First-principles data

Formula	System	Functional	Remark	Estimated final outward KE of escaped HfBr<sub>4</sub> following a recoil of 20.29 eV [eV]	Estimated final outward KE of escaped HfBr<sub>4</sub> following a recoil of 21.07 eV [eV]	Estimated final outward KE of escaped HfBr<sub>4</sub> following a recoil of 26.15 eV [eV]
initially bare amorphous HfO<sub>2</sub>, with O replaced by 2 Br at 2.5 per nm²	recoil ejection of HfBr from the surface, kick along the outward normal to the group HfBr as a whole with ligands that it shared with its neighbours, which has 3 Hf-O, 3 Hf-Br and 1 Br-Hf bonds to the surface and whose Hf lies 1.62 Å below the highest atom, 1.19 nm² cell at 0 K	r²SCAN molecular dynamics	not checked against measurements; a learned potential made the glass	2.59	3.98	9.66